DFT results

- S3Sc2Y (#164): LDA N(E) within ~0.2 eV of E_F 0.484 states/eV per atom
- CrC (Cmcm): PBEsol mean atomic volume 8 Å³ per atom
- vanadium(III) oxyfluoride (#62): PBEsol+DMFT maximum dynamically screened moment of a d shell in the paramagnetic state 1.969 μ_B, maximum instantaneous local moment of a d shell 2.136 μ_B
- SrFeRuO6 (P312): r2SCAN net magnetization 0.7 Bohr magnetons per atom
- PdTe4V (#8): HSE03 maximum site-projected spin moment 1.659 μ_B
- MgO2Zn (#186), neutral Zn vacancy, 32-atom supercell, referenced to the pure elements: PBEsol ΔE_f 5.9 eV
- C7Hf3Ti4 (#166): PET-MAD-S 1.6 (machine-learned potential) ΔE_f -1.0 eV/atom
- C6Ge3Si5 (#1): r2SCAN cell length a 3.198 angstrom, cell length b 5.634 angstrom, length of lattice vector c 10.06 angstrom